Simulation summary

| formula | symmetry | system | functional | remark | result |
|---|---|---|---|---|---|
| Zr3W | Immm | - | rev-vdW-DF2 | - | density of states within about 0.2 eV of the Fermi level 1.099 states/eV per atom; mean Fermi velocity 3.625 10⁵ m/s |
| V2CrFe | Fm-3m | - | DFT (PBEsol) | - | density of states within about 0.2 eV of the Fermi level 0.506 states/eV per atom; mean Fermi velocity 2.805 10⁵ m/s |
| Mn2In3 | P4/m, no. 83 | - | PBEsol+SOC | not the ground state | density of states within about 0.2 eV of the Fermi level 0.740 states/eV per atom; largest spin moment on one atom 3.589 μB; largest orbital moment on one atom, in size 0.022 μB |
| Zr3AlN | Cmcm, no. 63 | +1.6% (010) biaxial strain, out-of-plane dimension fixed | DFT (r2SCAN) | - | density of states within about 0.2 eV of the Fermi level 0.513 states/eV per atom; energy relative to the unstrained cell 9.667 meV/atom; mean in-plane stress, positive in tension 5.410 GPa |
| NiMo8 | I4/mmm, no. 139 | - | hybrid DFT (HSE06) | - | density of states within about 0.2 eV of the Fermi level 0.594 states/eV per atom |
| InAlAsSb | P2_1/m, no. 11 | - | mBEEF | - | density of states within about 0.2 eV of the Fermi level 0.335 states/eV per atom |
| Y2FeNiGe4 | Amm2 | - | hybrid DFT (HSE06) | - | density of states within about 0.2 eV of the Fermi level 0.399 states/eV per atom; shear modulus (Hill average) 42.19 GPa; Young's modulus (Hill average) 112.6 GPa; Poisson's ratio (Hill average) 0.334; longitudinal speed of sound in a polycrystal 4.961 km/s; transverse speed of sound in a polycrystal 2.475 km/s |
| Pt2NiAl3 | P-4m2, no. 115 | under 4 GPa | hybrid DFT (HSE06) | - | density of states within about 0.2 eV of the Fermi level 0.342 states/eV per atom |
| MnFe2PdNi2 | P4mm, no. 99 | - | DFT (r2SCAN) | - | density of states within about 0.2 eV of the Fermi level 0.655 states/eV per atom; spin polarisation near the Fermi level -59.06 %; shear modulus (Hill average) 69.48 GPa; Young's modulus (Hill average) 183.4 GPa; elastic constant C11 263.1 GPa; elastic constant C12 88.47 GPa |
| Hf2TiO | Cc, no. 9 | with the lattice vectors of Hf2ZrO | hybrid DFT (HSE06) | - | density of states within about 0.2 eV of the Fermi level 0.255 states/eV per atom |
| CoIn2Si2 | C2/m, no. 12 | - | TM | - | density of states within about 0.2 eV of the Fermi level 0.487 states/eV per atom |
| fluorite-type PtSn2 | - | -0.75% (111) biaxial strain | HISS+SOC | - | density of states within about 0.2 eV of the Fermi level 0.267 states/eV per atom; mean Fermi velocity 9.440 10⁵ m/s; energy relative to the unstrained cell 1.365 meV/atom; mean in-plane stress, positive in tension -1.280 GPa |
| Ag3Cu3Al | R3m, no. 160 | - | DFT (PBEsol) | - | density of states within about 0.2 eV of the Fermi level 0.273 states/eV per atom |
| NiPtAl2 | P4/mmm, no. 123 | with the lattice vectors of RhPtAl2 | DFT (r2SCAN) | - | density of states within about 0.2 eV of the Fermi level 0.455 states/eV per atom; mean Fermi velocity 6.238 10⁵ m/s; largest spin moment on one atom 0.000 μB |
| PbNiPt2O6 | Cmmm, no. 65 | - | mTASK | - | density of states within about 0.2 eV of the Fermi level 0.361 states/eV per atom |
| TaMnPt2 | I4/mmm, no. 139 | - | DFT (r2SCAN) | - | density of states within about 0.2 eV of the Fermi level 0.560 states/eV per atom; mean Fermi velocity 4.844 10⁵ m/s; spin polarisation near the Fermi level -48.16 %; largest spin moment on one atom 3.637 μB |